- As segregated to the coincidence interface between Mo(001) and TiN(001), 0.79 nm² of interface per solute atom, surface cell ratio 8:9, relative rotation 45°, residual TiN strain -0.7% / -0.7%: r²SCAN (remark: not checked against measurements; an idealized interface, with no sites tried inside the TiN) surface segregation energy, substitutional solute in bulk Mo to the Mo fracture surface, negative if bound -3.64 eV
- α-cristobalite SiO₂(101) with a trimethylsiloxy grafting density of 2.4 nm⁻² and 2.4 OH groups per nm², band of the bend of OH bonded to Si (mixed with the rock of CH3 bonded to Si; 2 modes per cell) at the reacting site before the step O-H* + HfCl4 → O-HfCl3* + HCl, computational cell 1.6 nm² in area: PBEsol (remark: not checked against measurements; one of several forms of this termination; rough, from few k-points) in-plane infrared intensity I_x + I_y per cell 66 km/mol
- PH3 adsorbed on fluorinated α-Al2O3(1-102), with 8.2 terminal F and 8.2 bridging F per nm², coverage 0.82 per nm², intact: r2SCAN+rVV10 (remark: the surface is metastable, as it has a lower form; a bond of the surface opens) adsorption-induced deformation energy of the surface 1.71 eV, deformation energy of the adsorbate 0.20 eV, adsorbate-surface interaction energy relative to the deformed fragments -2.54 eV, dispersion component of the adsorption energy from the nonlocal correlation functional -0.18 eV, adsorption-induced change in zero-point energy 0.12 eV, highest-frequency harmonic mode of the adsorbate 2538 cm⁻¹
- cubic Y2O3 (Ia-3), F on O's site next to Hf on Y's site, charge 0, on the Y site with 6 O at 2.25 to 2.33 Å, atom: Hf with 5 O at 2.07 to 2.23 Å, part of the defect: r2SCAN ΔSCF (remark: such values missed their lab check, which had only other elements; the frozen core may make Hf's shifts 10 to 20% too large) Hf 4f core-level shift with respect to Hf_Y in the +1 charge state -1.05 eV, Hf 4f initial-state CLS vs. Hf_Y (q = +1) -0.50 eV, core-hole screening contribution to the Hf 4f binding-energy shift with respect to substitutional Hf_Y with charge +1 -0.55 eV